Simulation summary

HSE06 gives a (11-20) slab of rhombohedral CdInSbSe (space group R3m, No. 160) (13.4 Å film) a computed band gap of 1.34 eV.
SevenNet-l3i5 (machine-learned potential) gives tetragonal Rb2OsCl4Br2 (space group I4/mmm, No. 139) (remark: without LO-TO splitting) a highest optical phonon frequency at Γ of 294 cm^-1.